First-principles data

r2SCAN gives tetragonal tantalum oxyphosphate a highest polar longitudinal frequency of 1238 cm-1.

r2SCAN predicts that monoclinic silver metaborate (AgBO2) in Cc, no. 9 has an energy above hull of 63 meV/atom, a cohesive energy of 5.31 eV/atom and a density of 4.38 g/cm³.